Crystal  Space group  System  Theory  Remark  Result
Rb2NaHgF6  I4/m  substitutional Ba on the Rb site (Ba_Rb), 1/6 substitution  r2SCAN  -  substitution energy E_sub -5.79 eV
La3AuAl3Si2  P-62m  (10-10) facet, film thickness 18.7 Å  HSE06  -  mean density of states in a window of roughly ±0.2 eV centred on E_F 0.376 states/eV per atom
InGa2Al5N8  P3m1  -  PBEsol  -  calculated largest energy gap near the Fermi level 1.438 eV; calculated electronic gap between occupied and empty levels 1.438 eV
BSe  P-3m1  two-dimensional (2D) nanosheet, 3-layer  r²SCAN+D3(BJ)  -  VBM depth below vacuum 5.28 eV
Ti3FeIr2  P4/mmm  substitutional Mg on the Ti site (Mg_Ti) (13-fold site), doped with 16.7% magnesium  v2-sregTM  -  mean density of states in a window of roughly ±0.4 eV centred on E_F 0.649 states/eV per atom
Sc4Pb5Ge3  Cm  -  HSE06  -  enthalpy of formation -0.32 eV per atom
In2PSb  P1  substitutional Ge on the Sb site (Ge_Sb) (site 2 of 2), 1/9 substitution  PBEsol  doubtful  substitution energy E_sub 0.74 eV
Ga7AlP8  Pm  neutral Ga-site vacancy (V_Ga) (site 1 of 5), calculated in a cell of 32 atoms  r²SCAN+rVV10  doubtful: the moment doesn't fit the electron count, so bands are partly filled on this k-mesh  total spin magnetic moment of the cell 2.852 μ_B; highest spin magnetic moment among all atomic sites 0.377 μ_B
Ca2Pd6As3  P-62m  (10-10) facet, film thickness 12.6 Å  r²SCAN+SOC  -  WF 3.88 eV
KCN4HO5  Cc  neutral N vacancy (site 3 of 4), 24-atom cell  HSE06  doubtful  calculated largest energy gap near the Fermi level 3.185 eV
ScZn2Ga2  I4/mmm  (100) facet, film thickness 3.9 Å  LDA  -  calculated VBM–CBM gap 0.00 eV
Ti3Si  Pm-3n  neutral Ti-site vacancy (V_Ti), Si-rich environment, 32 atoms per supercell  r2SCAN  -  defect formation energy 0.83 eV
GaAl3As4  P3m1  neutral Ga-on-As antisite defect (Ga_As) (site 4 of 4), calculated in a cell of 32 atoms  LDA  -  highest spin magnetic moment among all atomic sites 0.000 μ_B
Y3NiGa3Sn2  P-62m  -  SevenNet-0 (machine-learned potential)  without LO-TO splitting  ω_max(Γ) 161 cm-1
GdBiO4  P21/c  -  SevenNet-l3i5 (machine-learned potential)  -  enthalpy of formation -1.99 eV per atom
Mg2PbSnSe4  Pmm2  neutral Se-site vacancy (V_Se) (site 1 of 4), calculated in a cell of 32 atoms  HSE06  -  average nearest-neighbor outward relaxation at the defect site 0.009 angstrom; maximum host-atom displacement 0.436 angstrom